Computed values

At the LAK level, YPd2Zn (space group No. 194) (remark: doubtful: it includes the strain energy of another functional's geometry) shows a relative energy vs. the Pmma polymorph of -118.8 meV atom⁻¹. At the optB88-vdW level, MoPd (space group R-3m) (remark: doubtful: it includes the strain energy of another functional's geometry) shows a relative energy vs. the Pmma polymorph of 113.3 meV atom⁻¹. According to RPA@r2SCAN, MoCu (space group No. 166) has a relative energy vs. the Pmma polymorph of 103.3 meV atom⁻¹. At the WC level, CrRh (space group No. 221) (remark: doubtful: it includes the strain energy of another functional's geometry) shows a relative energy vs. the Pmma polymorph of 245.8 meV atom⁻¹. According to vdW-DF3-opt2, NiIn5 (space group P4/mmm) (remark: doubtful: it includes the strain energy of another functional's geometry) has a relative energy vs. the Pmma polymorph of 43.17 meV atom⁻¹. According to PET-MAD-S 1.6 (machine-learned potential), GeSe (space group F-43m) (remark: doubtful: it includes the strain energy of another functional's geometry) has a relative energy vs. the Pmma polymorph of 347.2 meV atom⁻¹.